Computed values

r2SCAN+rVV10 gives C₇H₄FeN₃O₂S₂ (P1̄, no. 2) a Pugh's ratio B/G of 2.59, a speed of sound (longitudinal) of 3.10 km s⁻¹, a S-wave velocity V_S of 1.56 km s⁻¹, an average speed of sound of 1.75 km s⁻¹, a Debye temperature (Θ_D) of 226 K and a κ_ph,min of 0.65 W/(m·K).